{"compound": "Ge4SSeTe2", "space_group": "R3m, #160", "system": "at 3 GPa", "method": "HISS", "theoretical min. direct gap [eV]": 0.875}